DFT results

Task: estimate the r2SCAN result for La3ScAl8 intermetallic (space group #156).
Answer: reflectance (450 nm) 64 %, reflectance (550 nm) 62 %, reflectance (633 nm) 62 % and reflectance (650 nm) 61 %

Q: What does r2SCAN give for PtAsP (space group #14)?
A: The reflectance (450 nm) is 49 %, the reflectance (550 nm) is 51 %, the reflectance (633 nm) is 51 % and the reflectance (650 nm) is 51 %.

Q: What does r2SCAN give for Sr3In2Sn4 intermetallic (space group #12)?
A: The reflectance (450 nm) is 58 %, the reflectance (550 nm) is 53 %, the reflectance (633 nm) is 52 % and the reflectance (650 nm) is 52 %.

Q: What does r2SCAN give for NdNiSn (space group Pnma)?
A: The reflectance (450 nm) is 44 %, the reflectance (550 nm) is 42 %, the reflectance (633 nm) is 46 % and the reflectance (650 nm) is 47 %.